Computed values

Task: estimate the HSE06 result for a (001)-oriented Pd5S2 surface in C2/c (film 8.0 angstroms in thickness) (remark: doubtful: it includes the strain energy of another functional's geometry).
Answer: surface formation energy 0.70 J m-2

Task: estimate the HSE06 result for a (110)-oriented CoRuSc2 surface in P4/mmm (film 11.1 angstroms in thickness) (remark: doubtful: it includes the strain energy of another functional's geometry).
Answer: surface formation energy 2.20 J m-2

Q: What does PBEsol give for a (100)-oriented BiPd3 surface in Pmma (film 11.7 angstroms in thickness)?
A: The surface formation energy is 1.06 J m-2.

Q: What does SG4 give for a (100)-oriented PtMg2SrGe surface in I4mm (film 8.8 angstroms in thickness)?
A: The surface formation energy is 1.07 J m-2.

Task: estimate the PBEsol result for a (100)-oriented lanthanum cobalt phosphide oxide surface in P4/nmm (film 9.7 angstroms in thickness).
Answer: surface formation energy 1.07 J m-2

Q: What does PBEsol+D3(BJ) give for a (10-10)-oriented tricopper germanide surface in P63/mmc (film 13.6 angstroms in thickness) (remark: doubtful: it includes the strain energy of another functional's geometry)?
A: The surface formation energy is 2.06 J m-2.

Task: estimate the HSE06 result for a (010)-oriented ordered In0.2Ga0.2Al0.6Sb surface in Cm (film 4.4 angstroms in thickness).
Answer: surface formation energy 0.46 J m-2

Q: What does SevenNet-0 (machine-learned potential) give for a (11-20)-oriented lead metastannate surface in R-3 (film 8.2 angstroms in thickness)?
A: The surface formation energy is 0.54 J m-2.

Q: What does r2SCAN give for a (100)-oriented potassium bisulfide surface in Cmcm (film 9.3 angstroms in thickness)?
A: The surface formation energy is 0.21 J m-2.

Q: What does MS1 give for a (11-20)-oriented titanium surface in R-3m (film 7.2 angstroms in thickness) (remark: doubtful: it includes the strain energy of another functional's geometry)?
A: The surface formation energy is 2.02 J m-2.
As measured, Ti (phase not stated) has a mean surface energy of 1.7 J/m² (high temperature, printed temperature unit doubtful).

Q: What does r2SCAN give for a (010)-oriented Mo3Nb2Ta surface in Amm2 (film 4.8 angstroms in thickness)?
A: The surface formation energy is 3.10 J m-2.

Q: What does r2SCAN give for a (11-20)-oriented SnAlMn4C2 surface in P-6m2 (film 4.4 angstroms in thickness) (remark: not the ground state; doubtful)?
A: The surface formation energy is 1.55 J m-2.

Task: estimate the rMS-RPBEl result for the (11-20) surface of Sn2Ge3Se2Te3 in R3m (4.2 Å film) (remark: doubtful: it includes the strain energy of another functional's geometry).
Answer: surface formation energy 0.11 J m-2

Task: estimate the PBEsol result for the (100) surface of Ta3As in I-4 (12.9 Å film).
Answer: surface formation energy 2.54 J m-2

Task: estimate the r2SCAN result for a (001)-oriented AlGaIrCa surface in C2/m (film 7.1 angstroms in thickness).
Answer: surface formation energy 1.08 J m-2

Q: What does r2SCAN give for the (010) surface of MgCd3Te4 in Cm (4.6 Å film)?
A: The surface formation energy is 0.24 J m-2.

Task: estimate the HSE06 result for a (11-20)-oriented HgCd2O3 surface in R-3m (film 5.1 angstroms in thickness).
Answer: surface formation energy 0.62 J m-2

Q: What does PBEsol+U give for a (0001)-oriented americium trichloride surface in P63/m (film 8.2 angstroms in thickness) (remark: doubtful: it includes the strain energy of another functional's geometry)?
A: The surface formation energy is 0.21 J m-2.

Q: What does optB86b-vdW give for a (010)-oriented ordered Cs0.5K0.5C surface in Pnma (film 11.7 angstroms in thickness) (remark: doubtful: it includes the strain energy of another functional's geometry)?
A: The surface formation energy is 0.36 J m-2.

Q: What does HSE06 give for a (001)-oriented Ga4Au2Sc3 surface in C2/m (film 21.9 angstroms in thickness) (remark: doubtful: it includes the strain energy of another functional's geometry)?
A: The surface formation energy is 1.13 J m-2.

Q: What does SOGGA give for the (100) surface of CaAuInGa in C2/m (10.4 Å film) (remark: doubtful: it includes the strain energy of another functional's geometry)?
A: The surface formation energy is 0.84 J m-2.

Q: What does PBEsol give for the (010) surface of NbCuTe2 in P21/m (5.7 Å film)?
A: The surface formation energy is 0.65 J m-2.

Task: estimate the PET-OMat-S (machine-learned potential) result for a (10-10)-oriented UCs2I6 surface in P-3m1 (film 14.3 angstroms in thickness).
Answer: surface formation energy 0.04 J m-2

Q: What does r2SCAN give for a (100)-oriented CoFeTa4 surface in I422 (film 9.0 angstroms in thickness)?
A: The surface formation energy is 3.16 J m-2.

Q: What does r2SCAN give for a (11-20)-oriented AlZnCu2Sc4 surface in R-3m (film 11.6 angstroms in thickness)?
A: The surface formation energy is 1.40 J m-2.

Q: What does HISS give for a (10-10)-oriented ordered W0.625Mo0.375 surface in R32 (film 8.2 angstroms in thickness) (remark: doubtful: it includes the strain energy of another functional's geometry)?
A: The surface formation energy is 4.05 J m-2.

Q: What does HSEsol give for a (001)-oriented InRuO4 surface in P2/c (film 10.4 angstroms in thickness) (remark: not the ground state; doubtful: it includes the strain energy of another functional's geometry)?
A: The surface formation energy is 1.49 J m-2.

Q: What does PBEsol give for a (10-10)-oriented SnInPd4Ca2 surface in P-3m1 (film 11.8 angstroms in thickness)?
A: The surface formation energy is 1.26 J m-2.

Task: estimate the TM result for a (10-10)-oriented Ni2TiSi6 surface in P-3m1 (film 12.8 angstroms in thickness) (remark: doubtful: it includes the strain energy of another functional's geometry).
Answer: surface formation energy 1.75 J m-2

Q: What does PBEsol give for a (100)-oriented InIr2Ca2 surface in P4/mbm (film 13.7 angstroms in thickness)?
A: The surface formation energy is 1.21 J m-2.

Task: estimate the HSE06 result for the (10-11) surface of BaGa3 in P63/mmc (3.6 Å film) (remark: doubtful: it includes the strain energy of another functional's geometry).
Answer: surface formation energy 0.52 J m-2

Task: estimate the BEEF-vdW result for a (100)-oriented VTiN surface in P4/nmm (film 4.5 angstroms in thickness).
Answer: surface formation energy 2.67 J m-2